formula, symmetry, method, remark, result
CdBrCl, Pmm2, RPBE+D3, -, calculated band-gap energy 2.56 eV
C15 V2Zr, -, AM05, doubtful, DOS within ~0.4 eV of E_F 1.748 states/eV per atom
cubic ordered Al0.75In0.25Sb, Pm-3m, PET-OMat-S (machine-learned potential), -, mean atomic volume 25.2 Å^3/atom
CaMnSn, P4/nmm, r²SCAN, not the ground state, calculated band-gap energy 0.00 eV